formula & case & functional & remark & result \\
\hline
Si(110) covered with hydrogen except at the reacting site & band of the Ge-B stretch of BH2 bonded to Ge (one mode per cell) at the reacting site after the step BH3(g) → BH2* + H* (at two bonded surface atoms (bare Ge and bare Ge)), slab model with a cell area of 1.3 nm² & rev-vdW-DF2 & the product may have lower forms & wave number (harmonic) 570 1/cm \\
Al replacing Zr near the interface of an amorphous ZrO2 layer on amorphous Al2O3 & layer: amorphous ZrO2, distance from interface 1: 1.3 Å, bonded atoms: 7 O & HISS & one site in one model; a metastable level in HSE06; not converged with the cell's size; the same calculation in HSE06 missed its lab check & thermodynamic charge-state transition energy (0/-1) measured from the valence band top of amorphous ZrO2 1.48 eV \\
amorphous Ga-Zn-O with Ga:Zn = 1:5 & Zn atom (bonded to 5 O; 3.50 Å from the defect) at an O vacancy with one H 2.4 Å away (charge -1; as H on metal; the missing O was bonded to 4 Zn; the metals nearest to the vacant site are Zn at 1.6 Å, Zn at 1.6 Å, Zn at 1.8 Å, Zn at 2.3 Å and Zn at 3.2 Å) & r²SCAN & not checked against measurements; a learned potential made the glass; the structure isn't a minimum in HSE06; it may ionize in a larger cell; metals trap two of the electrons, and in HSE06 such forms are almost never as stable as charge +1; without the cell's charged background, about 0.2 eV higher per unit of positive charge; with the core hole its sign may differ & initial-state zinc 1s core-electron binding energy minus its mean value in the film without defects -0.12 eV; initial-state contribution to the Zn 1s binding energy shift, referenced to the same atom with no defect present -0.29 eV \\
isolated gold adatom on the (111) surface of iridium subjected to 1.5% tensile biaxial strain & - & RPBE & the same calculation in r2SCAN+rVV10 missed its lab check on metal adatoms & energy change on adsorbing an isolated atom on the surface (negative if bound) -2.481 eV \\